Calculations on NOF3 (Pnma) with HSE06+D3 yield a theoretical least direct gap of 8.26 eV, a density of 1.81 g/cm³ and an energy above competing phases of -95 meV/atom.